the reaction SiHCl3* → SiHCl2* + Cl* on Si-terminated tetragonal MoSi2(112) precovered with 19.4 Mo per nm², 1.24 nm² cell / harmonic transition-state theory on RPBE//rev-vdW-DF2 (remark: the surface itself rearranges; the layer rearranges into a lower form than its reference; a pose with a barely broken bond is lower; an adsorbed state may be short-lived; no saddle was found on the path; further bonds break past the saddle) / log10 of the reverse reaction rate per site in s⁻¹ at unit coverages and 300 °C -19.5